DFT results

cubic Pb2NdAl3O8 (space group Pn-3m) / DFT (r2SCAN) / elastic stiffness constant C11: 150 GPa / elastic stiffness constant C12: 85.5 GPa / elastic stiffness constant C44: 66.1 GPa
cubic Na2Pd6P (space group Fm-3m) / DFT (r2SCAN) / Pd-4d N(EF) per eV per Pd atom: 0.18 / P-3p N(EF) per eV per P atom: 0.38
monoclinic Sr2CuRh3O8 (space group Cm) / DFT (r2SCAN) / electron effective mass for density of states calculations: 10 m₀ / conduction band effective density of states Nc at 300 K: 8.5e+20 cm^-3 / energy separation to the next conduction band of the same spin: 0.21 eV / mh*: 4.3 m₀ / DOS effective mass m*_DOS (holes): 6.0 m₀ / effective DOS Nv (T = 300 K): 3.6e+20 cm^-3
rhombohedral Mg3Pd2Ga2 (space group R-3m) / DFT (r2SCAN) / optical dielectric constant (real part, 633 nm): -6.9 / imaginary permittivity ε″ at 633 nm: 17
tetragonal Ag4Zn3Al (space group P4/mmm) / DFT (r2SCAN) / reflectance dip wavelength: 480 nm / R at the reflectance dip: 66 %
Sc4GeCl6 (space group Pbam) / r2SCAN+rVV10 / EFG tensor eigenvalue Vzz for Ge: -2.11 ×10²¹ V/m² / η of the EFG at Ge: 0.85 / magnitude of e²qQ/h at the Ge site: 10.0 MHz / highest Ge NQR frequency: 1.56 MHz
NaCuSbTe3 (space group P21/m) / r2SCAN+rVV10 / plasma frequency: 1.67 eV / vF,rms: 2.79 ×10⁵ m/s / λ × ρ0: 54.6 ×10⁻¹⁶ Ω m² / ωp,min: 1.04 eV / largest principal plasma frequency: 2.29 eV / ρ × λ (best axis): 29.4 ×10⁻¹⁶ Ω m²
tetragonal Sc2FeRh (space group P4/mmm) / DFT (r2SCAN) / magnetic moment: 0.38 μB per atom
triclinic ZnGa2TeSe3 (space group P1) / r2SCAN+rVV10 / modulus of rigidity (G): 26.5 GPa / Young's modulus: 66.3 GPa / Poisson ratio (ν): 0.25 / theoretical density: 5.33 g cm⁻³ / B: 44.1 GPa / universal anisotropy: 0.98
rhombohedral KRuF6 (potassium hexafluororuthenate(V)) (space group R-3m) / DFT (r2SCAN) / site-averaged Ru spin moment (incl. induced contributions): 3 Bohr magnetons
triclinic Sr2NiIrO6 (space group P1) / r2SCAN+U / maximum sphere-projected spin moment: 1.69 Bohr magnetons
trigonal V3Cr8Al (space group P3m1) / DFT (r2SCAN) / optical dielectric constant (real part, 633 nm): 8.4 / imaginary permittivity ε″ at 633 nm: 39
NaMgRhH6 (space group F-43m) / r2SCAN shifted to the HSE06 gap / energy at which direct absorption first reaches 10 per micrometre: 5.69 eV / optical absorption coefficient for vertical transitions at a wavelength of 589 nm: 0.00 per μm / ideal PCE at 0.5 μm absorber thickness (direct transitions only): 0.0 %
cubic K4HgPu3O12 (space group Im-3m) / DFT (r2SCAN) / NN Pu–O separation: 1.92 Å / NN Hg–O separation: 2.34 Å / NN K–O separation: 3.01 Å
hexagonal NaV(NH3)O3 (space group P63) / DFT (r2SCAN) / NN N–H separation: 1.03 Å / NN V–O separation: 1.67 Å / NN Na–O separation: 2.42 Å
orthorhombic CaPd2In5 (space group Immm) / DFT (r2SCAN) / Ca-3d N(EF) per eV per Ca atom: 0.23 / Pd-4d N(EF) per eV per Pd atom: 0.16 / In-5s N(EF) per eV per In atom: 0.054 / In-5p N(EF) per eV per In atom: 0.29